compound, symmetry, case, theory, remark, isotropic hyperfine coupling constant of ¹⁷⁷Hf [MHz], ¹⁷⁷Hf anisotropic hyperfine parameter b (A∥ = a + 2b) [MHz]
monoclinic HfO2, No. 14, "Nb-vacancy pair (Nb(Hf)–V(O)), charge -1, spin 1, on the O site with 4 Hf at a mean 2.20 Å, about C1 symmetry, nucleus: Hf with 7 O at 2.04 to 2.28 Å, 3.32 Å from the atom with the most spin", DFT-HSE06, hardly checked against measurements for such a metal; the isotropic part lacks core polarization, 5.12, -0.19